{"formula": "PdPbCl6", "sg": "R-3m", "xc": "DD-r2SCANH with spin-orbit coupling", "computed bandgap [eV]": 1.75}
{"formula": "FeLa2O2Cl4", "sg": "P-4m2", "xc": "r2SCAN+rVV10", "computed bandgap [eV]": 0.91}
{"formula": "perovskite NiKF3", "sg": "Pm-3m", "experiment": "band gap = 6.2 eV (cubic perovskite, approximate value)", "xc": "PBE0", "computed bandgap [eV]": 7.00}
{"formula": "PdAg2Cl4", "sg": "Cmce", "xc": "PBE", "computed bandgap [eV]": 1.11}
{"formula": "BeCrB4", "sg": "F-43m", "xc": "PBE", "computed bandgap [eV]": 1.19}
{"formula": "LiLaCu2P2", "sg": "P-3m1", "xc": "HSE06", "computed bandgap [eV]": 0.00}
{"formula": "Lu2Po3", "sg": "R-3m", "xc": "HSE06+D3", "computed bandgap [eV]": 0.99}
{"formula": "Ag3RbS2", "sg": "P-3m1", "xc": "HSE06", "computed bandgap [eV]": 2.77}
{"formula": "SnNiCo4Mn4", "sg": "R3m", "xc": "PBE", "computed bandgap [eV]": 0.00}
{"formula": "MgSO4", "sg": "Cmcm", "xc": "HSE06", "computed bandgap [eV]": 7.78}
{"formula": "Co5S4", "sg": "P-43m", "xc": "r²SCAN", "computed bandgap [eV]": 0.00}
{"formula": "NaLuHgF6", "sg": "P-1", "xc": "PBE0", "computed bandgap [eV]": 6.02}
{"formula": "Cs2BeF4", "sg": "F-43m", "xc": "PBE", "computed bandgap [eV]": 6.12}
{"formula": "NiCs2Se6", "sg": "C2/m", "xc": "HSE06", "computed bandgap [eV]": 1.33}
{"formula": "Mn2OSe", "sg": "P-4m2", "xc": "HSE06", "computed bandgap [eV]": 1.24}
{"formula": "Ge2SeS3", "sg": "C2", "xc": "HSE06", "computed bandgap [eV]": 3.28}
{"formula": "SnCaSrS4", "sg": "Ama2", "xc": "HSE06", "computed bandgap [eV]": 3.61}
{"formula": "CoLa4LiO8", "sg": "C2/m", "xc": "HSE06", "computed bandgap [eV]": 3.92}
{"formula": "PdSr2O3", "sg": "Immm", "xc": "G0W0 with spin-orbit coupling", "computed bandgap [eV]": 2.16}
{"formula": "Ca2PH", "sg": "R-3m", "xc": "HSE06", "computed bandgap [eV]": 1.82}
{"formula": "Mn2AsCl", "sg": "P-3m1", "xc": "r2SCAN+U+rVV10", "computed bandgap [eV]": 1.15}
{"formula": "HgB2S4", "sg": "P-1", "xc": "HSE06", "computed bandgap [eV]": 3.65}
{"formula": "MgTiS2Cl2", "sg": "P-3m1", "xc": "HSEsol", "computed bandgap [eV]": 1.01}
{"formula": "LuOBr", "sg": "P4/nmm", "xc": "HSE06", "computed bandgap [eV]": 5.56}
{"formula": "IrSrLi", "sg": "Pnma", "xc": "HSE06", "computed bandgap [eV]": 0.00}
{"formula": "KOsWO6", "sg": "Imma", "xc": "r2SCAN+rVV10", "computed bandgap [eV]": 0.67}
{"formula": "TlSe-type InTlTe2", "experiment": "band gap = 0.86 eV (indirect)", "xc": "HSE06", "computed bandgap [eV]": 0.96}
{"formula": "ZrRb2Se3", "sg": "Cmc21", "xc": "PBE", "computed bandgap [eV]": 1.41}
{"formula": "TaAgLu2O6", "sg": "R3", "xc": "r2SCANh", "computed bandgap [eV]": 4.18}
{"formula": "B2O2NH", "sg": "Cc", "xc": "HSE06", "computed bandgap [eV]": 9.77}
{"formula": "wurtzite ZnS", "sg": "P63mc", "experiment": "band gap = 3.91 eV (2H, 2 K, gap at Gamma)", "xc": "HSE06 with spin-orbit coupling", "computed bandgap [eV]": 3.42}
{"formula": "Fe2RuAl6", "sg": "C222", "xc": "r²SCAN", "computed bandgap [eV]": 0.00}